First-principles data

Crystal & Symmetry & Case & Functional & Remark & Result & experiment \\
\hline
CuZr & Pm-3m & - & r2SCAN & doubtful & total magnetic moment per atom 0.00 Bohr magnetons per atom & - \\
RuNiGeSi & Pm & - & SevenNet-0 (machine-learned potential) & - & lowest ω_opt(Γ) (< 0 if imaginary) 84.94 cm^-1 & - \\
Ag2CoAl & P3m1 & - & PBE & doubtful & total magnetic moment per atom 0.27 Bohr magnetons per atom & - \\
Al3PSb2 & Imm2 & - & PBE0 & - & calculated smallest direct gap 2.259 eV & - \\
In5NP3As & Cm & - & GFN1-xTB (tight binding) & - & cell volume per atom 24.6 Å³ per atom & - \\
Sc2GaAlS6 & Cm & - & LDA & - & electron band mass 0.43 m0 & - \\
fluorite-type CrO2 & - & - & PBEsol & - & maximum atom-resolved spin moment 2.147 μB & - \\
B32 LiCd & - & - & LDA & - & mean density of states in a window of roughly ±0.2 eV centred on EF 0.307 states/eV per atom; average Fermi velocity 10.71 10⁵ m/s & - \\
SrVO2Se & P4/mmm & fixed SrNbO2Se cell & PBEsol & - & mean density of states in a window of roughly ±0.2 eV centred on EF 0.422 states/eV per atom & - \\
ordered InSb0.25As0.75 & P-43m & - & PET-MAD-S 1.6 (machine-learned potential) & - & cell volume per atom 30.0 Å³ per atom & - \\
LaGaAs & I-4m2 & - & PET-OMat-S (machine-learned potential) & - & ΔEf -0.84 eV/atom & - \\
ordered SnS1.5Te0.5 & R-3m & - & PBEsol & - & cell volume per atom 25.5 Å³ per atom & - \\
AgZn & Pm-3m & on the lattice of MnZn & optB86b-vdW & - & mean density of states in a window of roughly ±0.2 eV centred on EF 0.217 states/eV per atom; average Fermi velocity 15.33 10⁵ m/s & - \\
HfVZr2S8 & C2/m & - & MACE-MPA-0 (machine-learned potential) & without LO-TO splitting & ω_max(Γ) 317 cm^-1 & - \\
TiTaW2Mo4 & P4/mmm & +0.75% (001) biaxial strain & PBEsol & - & calculated bandgap 0.00 eV & - \\
ReTaAs3 & Cm & - & PBEsol & - & ΔEf -0.25 eV/atom & - \\
monoclinic KO3Cl & - & strained +0.75% in shear between [100] and [010] & PET-MAD-S 1.6+D3(BJ) (machine-learned potential) & - & strain energy per atom 0.050 meV atom⁻¹; τ 0.139 GPa & - \\
PdNiGe2 & Pmn21 & -1% [001] uniaxial strain & PBEsol & - & mean density of states in a window of roughly ±0.2 eV centred on EF 0.299 states/eV per atom; strain energy per atom 0.500 meV atom⁻¹; longitudinal stress in uniaxial tension (+) or compression (−) -1.124 GPa & - \\
TiSiO4 & Cmmm & - & r2SCAN+D3(BJ) & - & lowest ω_opt(Γ) (< 0 if imaginary) 130.8 cm^-1 & - \\
cubic ScN & - & - & PBEsol & - & ρ 4.399 g/cc; nearest-neighbor distance averaged over all atoms 2.233 Å; a-axis length 4.465 Å; ⟨dNN⟩ (Sc site, 6-fold coordination) 2.233 Å & density 4.2 g/cm³, a = 4.505 Å (NaCl type) \\
ordered WS0.5Se1.5 & - & ultrathin sheet & PBE & doubtful & electron band mass 0.47 m0 & - \\
Sr3O2S & P-3m1 & - & mBJ & - & calculated bandgap 3.76 eV & - \\
Ni2Ga3Ge & Fd-3m & - & PBE & - & cell volume per atom 14.8 Å³ per atom & - \\
Ca3Ag3AsP2 & P-62c & - & PBEsol & - & cell volume per atom 19.6 Å³ per atom & - \\